DFT results

| crystal | symmetry | case | method | remark | result |
|---|---|---|---|---|---|
| tetragonal Ti2Nb2CN3 | P4mm | (110) slab, slab thickness = 4.3 Å | HSE06 | - | calculated bandgap 0.00 eV |
| triclinic CuTa2O6 | P-1 | (100) slab, slab thickness = 7.3 Å | HSE06 | not the ground state | γ_surf 0.77 J/m^2 |
| K2HgTe2 | C2/m | - | PBEsol | - | E_form -0.68 eV per atom |
| rhombohedral Al5P2As2Sb | R3m | (11-20) slab, slab thickness = 6.0 Å | HSE06 | - | electron affinity (EA) 4.89 eV |